Task: estimate the ωB97X-D3(BJ) result for the gas-phase oxidative addition Ir(hfac)(CO)<sub>2</sub> + SiH<sub>4</sub> → IrH(SiH<sub>3</sub>)(hfac)(CO)<sub>2</sub> (hfac: hexafluoroacetylacetonate).
Answer: Hirshfeld charge at the Ir center of the product 0.13 e